Computed values

Compound & Space group & Case & Method & Remark & Result & experimental value \\
\hline
IrNiGeSi & Pmm2 & - & DFT (PBEsol) & - & transverse speed of sound in a polycrystal 2.743 km/s; elastic Debye temperature 387.9 K & - \\
WSSe & R3m & sheet, 2-layer-thick film & PBE0@PBE & doubtful & ionization potential 6.2 eV & - \\
brookite (TiO2) & - & - & DFT (PBEsol) & - & lattice constant a 5.120 Å; lattice constant b 9.173 Å; lattice constant c 5.443 Å; density 4.150 g/cm³; mean distance to the nearest neighbour 1.876 Å; shortest distance between two atoms 1.857 Å & a = 9.19 Å (oP24, on the paper's own axes), density 4.14 g/cm³ (brookite, specific gravity of mineral) \\
ZrMo2O8 & - & Nb substituting for Mo in a sheet, 25% Nb & DFT (PBEsol) & doubtful & electron affinity 8.3 eV & - \\
HfMoN2 & P-6m2 & point defect Cr_Mo, 1-in-9 replacement & MACE-MPA-0 (machine-learned potential) & - & substitution energy -1.1 eV & - \\
AlOCl & Pmmn & sheet, 2-layer-thick film & DFT (r2SCAN) & - & ionization potential 8.2 eV & - \\
FeAl2B6 & R-3m & point defect Ge_Al, 25% Ge-doped & DFT (PBE) & - & lattice constant a 5.198 Å; lattice constant c 9.779 Å; mean distance from the doped site to its 12 nearest neighbours 2.434 Å; change in volume per atom 3.317 % & - \\
CuAu-ordered InGaSb2 & - & - & DFT-LDA & - & highest zone-centre vibration of the computed cell 205.0 cm⁻¹; energy of mixing from InSb and GaSb in the F-43m structure 15.48 meV/atom & - \\
Nb2CS2 & R-3m & Cl substituting for S, 1 in 14 & DFT-LDA & doubtful: it includes the strain energy of another functional's geometry & substitution energy -0.6 eV & - \\
LiMoC2 & R-3m & (11-20) surface, slab thickness = 7.7 Å & PET-OMat-S (machine-learned potential) & - & surface energy 0.5 J/m² & - \\
NaCrSe2 & R-3m & - & DFT (r2SCAN) & - & largest spin moment on one atom 2.973 μB & ordered moment 2.3 μB (for Cr, neutron diffraction) \\
InGa2P2As & Imm2 & - & DFT (PBE) & - & hole mass (harmonic mean over directions) 0.106 m_e; shear modulus (Hill average) 39.80 GPa; Young's modulus (Hill average) 99.13 GPa; Poisson's ratio (Hill average) 0.245; Vickers hardness (empirical estimate) 6.010 GPa & - \\
Li2GaPTe & - & (110) film, roughly 10 angstroms thick, using the ordered phase's crystallographic axes, outermost lithium atoms replaced by silver & DFT (PBE) & - & density of states within about 0.2 eV of the Fermi level 0.300 states/eV per atom & - \\
BeAlGaO4 & P21/m & - & DFT-LDA & - & mean electron mass 0.42 electron masses & - \\
MnP-type PdSn & - & - & r2SCAN+SOC & - & calculated band gap 0.0 eV & band gap 0 eV (B31, a metal, no gap) \\
Na2LiN3O6 & Imm2 & (010) surface, slab thickness = 15.4 Å & HSE06@PBE & - & calculated band gap 4.1 eV & - \\
SnSi2Ge3 & P3m1 & (11-20) surface, 4.1 Å film, hydrogen-capped & DFT (r2SCAN) & - & electron affinity 3.0 eV & - \\
LiGaTe2 & R3m & (11-20) surface, slab thickness = 6.6 Å & DFT (PBE) & - & mean distance to the nearest neighbour 2.585 Å; distance between the film's outermost nuclei 5.229 Å; shortest distance between two atoms 2.487 Å & - \\
W3MoO12 & P4 & point defect Ta_W (site 3 of 3), 1-in-6 replacement & vdW-DF-cx & - & calculated gap between filled and empty levels 0.000 eV & - \\
HgPb2Sn & Cm & - & DFT (PBEsol) & - & shortest distance between two atoms 3.113 Å & - \\
Ga4Se3S3 & P1 & - & DFT (PBE) & - & energy of formation -0.6 eV per atom & - \\
AgAuIn2O4 & P-6m2 & (11-20) surface, slab thickness = 4.9 Å & DFT (PBEsol) & - & ionization potential 4.7 eV & - \\
ScSbSeTe2 & - & point defect Se_Sb^{0} in a sheet, 35-site supercell, all Δμ = 0 relative to the elemental phases & DFT (PBE) & doubtful: it includes the strain energy of another functional's geometry & defect formation energy 0.8 eV & - \\
ZrCuSiAs & P4/nmm & (100) surface, slab thickness = 7.3 Å & WC & - & density of states within about 0.2 eV of the Fermi level 0.473 states/eV per atom & - \\